First-principles data

Q: What does WC give for antiperovskite PbCa3O (Pm-3m, cubic)?
A: The bulk modulus K is 59 GPa.

Task: estimate the r2SCAN result for substitutional tin on the antimony site in famatinite Cu3SbS4 (1 in every 4 substituted).
Answer: unit cell dimension a 5.363 Å, unit-cell parameter c 10.74 Å, average bond length at the dopant site (4 nearest neighbors) 2.429 Å and relative change in volume per atom -0.301 %

Q: What does HSE06@PBE give for the (11-20) surface plane of ZnCdTe2 (R3m, rhombohedral) (4.5-Å-thick slab)?
A: The IP is 5.92 eV.

Task: estimate the PET-OMat-S+D3(BJ) (machine-learned potential) result for a neutral cadmium-site vacancy in Hg3CdTe4 (P-43m, cubic) (supercell size: 32 atoms, reference: pure elements).
Answer: defect formation enthalpy ΔHf 1.64 eV

Task: estimate the SevenNet-l3i5 (machine-learned potential) result for substitutional hydrogen on the oxygen site in AuYO2 (P6_3/mmc, hexagonal) (doped at 1 in 16, biaxially strained by -1.5% in the (0001) plane).
Answer: substitutional energy 3.75 eV

Q: What does PBE+D3(BJ) give for an ultrathin sheet of 3R-tantalum disulphide (2-layer stack)?
A: The average nearest-neighbor distance is 2.470 Å, the distance between the outermost atomic planes is 9.122 Å and the average interlayer spacing is 5.979 Å.

Task: estimate the r2SCAN result for pyrite-type palladium disulfide (Pa-3, cubic).
Answer: density of states N(E) averaged over approximately EF ± 0.4 eV 0.552 states/eV per atom

Q: What does PBEsol give for Al2B3N5 (Imm2, orthorhombic)?
A: The cell volume per atom is 7.6 Å³ per atom.